Calculated properties

crystal & space group & case & method & Voronoi atomic spin population ρ [electrons] & d-orbital spin population in the atom's PAW sphere [electrons] \\
\hline
monoclinic hafnium(IV) oxide & P2$_1$/c & W–Zr complex (W$_{Hf}$–Zr$_{Hf}$), charge 0, spin 1, about C1 symmetry, nucleus: Hf with 7 O at 2.04 to 2.25 Å, 3.41 Å from the atom with the most spin & HSE06 & 0.005 & 0.004 \\